First-principles data

compound	symmetry	functional	magnetic moment [Bohr magnetons per atom]
UIr2B2C	I4/mmm	PBE	0.3
Ca3As2	Pbcn	r2SCAN	0.0
Cs2CaHfO4	I-4	r2SCAN	0.0
Cu2AlBS4	I-4	r2SCAN	0.0
CsScO2	R3m	PBEsol	0.0
Ca2NiAs	Amm2	r2SCAN	0.1
ThAsSe	I4/mmm	r2SCAN+rVV10	0.0
Li2NiAl3	P4/mmm	PBE	0.0
AlB	P63/mmc	r2SCANh	0.0
Cu2In3Si6As9	P1	HSE06	0.0
RbLiO	P63/mmc	r2SCAN	0.0
TlSr2NbO6	R-3	HSE06	0.0